{"compound": "amorphous InGaZnO4 (cooled at 3 K/ps)", "system": "Zn atom (bonded to 4 O; to 5 O without the defect; 3.81 Å from the defect) at an O vacancy holding one H (charge -1; as H on metal; the missing O was bonded to 2 In, 1 Ga and 1 Zn; nearest metals In at 1.3 Å, In at 2.1 Å, Ga at 2.3 Å, Zn at 2.7 Å and Ga at 3.4 Å)", "method": "DFT (r2SCAN)", "remark": "not checked against measurements; a learned potential made the glass; metals trap two of the electrons, and in HSE06 such forms are almost never as stable as charge +1; without the cell's charged background, about 0.2 eV higher per unit of positive charge; with the core hole its sign may differ", "initial-state chemical shift of the Zn 1s binding energy from its mean in the defect-free film [eV]": -0.23, "change in the atom's initial-state Zn 1s binding energy on introducing the defect [eV]": -0.09}
{"compound": "gas-phase reaction V(NEtMe)4 + HF → VF(NEtMe)3 + HNEtMe", "method": "transition-state theory on ωB97M(2)//PBE0-D3(BJ)", "remark": "not checked against measurements; the reactants first form a complex; the barrier from the reactants' complex may be much higher", "decadic logarithm of the rate per molecule (s⁻¹) at T = 200 °C with 100 Pa of the co-reactant": 5.2, "decadic logarithm of the rate per molecule (s⁻¹) at T = 300 °C with 100 Pa of the co-reactant": 4.6, "decadic logarithm of the rate per molecule (s⁻¹) at T = 400 °C with 100 Pa of the co-reactant": 4.2}
{"compound": "a 4-atom Fe cluster on bare monoclinic HfO2(-111)", "system": "lowest form found, unreacted with the surface", "method": "HSE06+D3(BJ)//r²SCAN+rVV10", "remark": "the same calculation in r2SCAN+rVV10 missed its lab check; the program warned about an electronic state", "energy released per atom on forming the adsorbed cluster from free gas-phase atoms (positive if exothermic) [eV]": 2.22, "energy cost of dividing into two surface-bound clusters with 2 and 2 atoms [eV]": 1.36}
{"compound": "adsorbate-free Mo (110) facet", "system": "surface Mo atom (bonded to 10 Mo, and to F of the adsorbate; level with the adsorbate-free surface's top heavy atom; one of 2 alike) beside reacted HF (split into F (on Mo) and H (on Mo)), coverage 0.89 × 10¹⁴ cm⁻²", "method": "RPBE ΔSCF on r²SCAN+rVV10 geometries", "remark": "its lab check passed, but had no case like this; other products may be lower", "Mo 3d5/2 binding energy (referenced to the Fermi level, calibrated to one measured line) [eV]": 227.78, "ΔBE(Mo 3d5/2) vs. the substrate peak [eV]": -0.12}
{"compound": "an isolated pair of neutral Sr and Pd atoms", "system": "lowest electronic state found, relative to the separate atoms", "method": "scalar-relativistic r²SCAN", "remark": "not checked against measurements", "interatomic potential at 1.3 Å [eV]": 45.58, "interatomic potential at 1.4 Å [eV]": 27.94, "interatomic potential at 1.5 Å [eV]": 16.59, "interatomic potential at 1.6 Å [eV]": 9.298, "interatomic potential at 1.8 Å [eV]": 1.681, "interatomic potential at 2 Å [eV]": -1.323}
{"compound": "amorphous WO3 with 4.1 OH per nm² (a model of tungsten's native oxide)", "system": "reaction O-[C5H13O2Si]* + Ru(EtCp)2 → O-Ru(EtCp)* + [C5H13O2Si]EtCp (Ru(EtCp)2 = bis(ethylcyclopentadienyl)ruthenium) at a full inhibitor layer of trimethoxy(propyl)silane (bound by Si(nPr)(OMe)3 + H* → SiC5H13O2* + CH4O; 2.0 per nm²), 1.46 nm² cell, gas at 10 Pa", "method": "transition-state theory on HSE06-D3(BJ)//r²SCAN+rVV10", "remark": "not checked against measurements; a structure isn't fully relaxed; from a constrained structure, not a true saddle; one patch of a glass that a learned potential made; with estimated vibrations", "log10 of the first-order rate constant for reaction of the adsorbed species, in s⁻¹, at 250 °C": -44.9}
{"compound": "Si(111), with one Cl on each top Si atom, after replacing 7.8 Cl per nm² by F", "system": "reaction Cl(surface) + HF(g) → F(surface) + HCl(g), 1.15 nm² cell", "method": "r²SCAN+rVV10", "remark": "this method missed its lab check on metals", "mean energy change of the reaction on going from zero to this coverage [eV]": -0.16, "mean energy change of the reaction on going from 5.2 nm⁻² to this coverage [eV]": -0.15}
{"compound": "amorphous SiO2 with 4.1 Si-CH3 per nm²", "system": "aniline adsorbed, 1.45 nm² cell", "method": "transition-state theory on ωB97M-V//r²SCAN+rVV10", "remark": "not checked against measurements; one patch of a glass that a learned potential made; the slab may have a lower form", "activation energy for molecular desorption from the Arrhenius equation at 250 °C [eV]": 0.80, "log10 of the rate constant for non-dissociative desorption in s⁻¹ at 150 °C": 7.3, "log10 of the rate constant for non-dissociative desorption in s⁻¹ at 250 °C": 9.1, "log10 of the rate constant for non-dissociative desorption in s⁻¹ at 350 °C": 10.4, "log10 of the rate constant for non-dissociative desorption in s⁻¹ at 450 °C": 11.2}